Crystal & System & Functional & Remark & Result \\
\hline
amorphous HfO2 with 6.7 × 10¹⁴ F atoms/cm² & reaction F* + SiMe3(NMe2) → NMe2* + SiMe3F (SiMe3(NMe2) = (dimethylamino)trimethylsilane), 1.19 nm² surface unit cell, gas-phase pressure of 10 Pa & transition-state theory on rev-vdW-DF2//r2SCAN+rVV10 & this method missed its lab check on sticking probabilities; one patch of a glass that a learned potential made; the slab has a lower form & Arrhenius activation energy Ea with the adsorbed state as initial state, T = 250 °C 1.49 eV; log10 of the surface reaction rate constant relative to the adsorbed state, k in s⁻¹, T = 250 °C -1.5; log kb (base 10, backward reaction, s⁻¹) at 250 °C 6.1; log10 of the fraction of impinging molecules that react at 250 °C -9.9 \\
a-Si3N4 with 4.3 NH2/nm² and 4.3 NH/nm² & reaction N-H* + Hf(NO3)4 → N-Hf(NO3)3* + HNO3 at a full inhibitor layer of acetylacetone (enol) (bound by Hacac + NH2* → C5H7O2* + NH3; 3.4 per nm²), less one molecule per cell,, 1.16 nm² surface unit cell, gas-phase pressure of 10 Pa & transition-state theory on r2SCAN+rVV10 & not checked against measurements; from a constrained structure, not a true saddle; its edge-sharing tetrahedra may be unusually reactive; one patch of a glass that a learned potential made; the slab has a lower form; the true top may be higher; with estimated vibrations & Arrhenius activation energy Ea with the adsorbed state as initial state, T = 250 °C 2.66 eV; log10 of the pre-exponential factor for the reaction from the adsorbed state in s⁻¹ at 250 °C 13.1; log10 of the surface reaction rate constant relative to the adsorbed state, k in s⁻¹, T = 250 °C -12.6; log10 of the fraction of impinging molecules that react at 250 °C -17.3 \\